Computed values

Compound, Space group, Case, Theory, Remark, Result
cubic In3AlAs4, "P-43m, No. 215", "Si substitutional on In, an ordered alloy, with the pure elements as reservoirs", rev-vdW-DF2 with HSE06 band edges, not checked against measurements, formation energy with Fermi level in mid gap 0.29 eV; most stable charge with Fermi level in mid gap 1 e
cubic Y2O3, -, "H at an interstitial site, with the pure elements as reservoirs", r2SCAN with HSE06 band edges, a lower state may be missing; not checked against measurements, formation energy with Fermi level in mid gap 0.12 eV; most stable charge with Fermi level in mid gap 1 e
rutile TiO2, "P42/mnm, No. 136", "Gd substitutional on Ti, with the pure elements as reservoirs", rev-vdW-DF2 with HSE06 band edges, the guest's 4f shell is frozen; not checked against measurements, formation energy with Fermi level in mid gap 1.31 eV; most stable charge with Fermi level in mid gap -1 e
α-Ge, -, "Se at a substitutional site, with the pure elements as reservoirs", r2SCAN with HSE06 band edges, an unsure finite-size correction; not checked against measurements, formation energy with Fermi level in mid gap 1.43 eV; most stable charge with Fermi level in mid gap 1 e
rhombohedral MoS2, -, "O at an interstitial site, with the pure elements as reservoirs", HSE06, a lower state may be missing; not checked against measurements, formation energy with Fermi level in mid gap 0.06 eV; most stable charge with Fermi level in mid gap 0.00 e; formation energy with Fermi level at valence band top (charge 0) 0.06 eV
zinc-blende AlAs, -, "Fe at an interstitial site, with the pure elements as reservoirs", rev-vdW-DF2 with HSE06 band edges, a lower state may be missing; not checked against measurements, formation energy with Fermi level in mid gap 2.32 eV; most stable charge with Fermi level in mid gap 1 e
monoclinic ZrO2, -, "Ta at an interstitial site, with the pure elements as reservoirs", r2SCAN with HSE06 band edges, a lower state may be missing; an unsure finite-size correction; not checked against measurements, formation energy with Fermi level in mid gap 1.19 eV; most stable charge with Fermi level in mid gap 4 e
GeSi3, P-4m2, "C on Ge's site, an ordered alloy, with the pure elements as reservoirs", HSE06, not checked against measurements, formation energy with Fermi level in mid gap 1.60 eV; most stable charge with Fermi level in mid gap 0.00 e; formation energy with Fermi level at valence band top (charge 0) 1.60 eV